| Compound | Symmetry | System | Method | Computed minimum direct band gap [eV] |
|---|---|---|---|---|
| MgSc2GeN4 | I-42m | -0.5% uniaxial strain along [100] | GLLB-SC | 5.268 |
| Be3HgZn3S7 | R3m | - | DFT-HSE06 | 2.468 |